1. Y_Cu substitutional defect in amorphous Cu50Ta50, average over sites: r²SCAN (remark: not checked against measurements; a learned potential made the glass; only 1 site gave a value; sites were chosen for an easy hop of the host's atom) barrier to hop into a neighbouring Cu vacancy 0.39 eV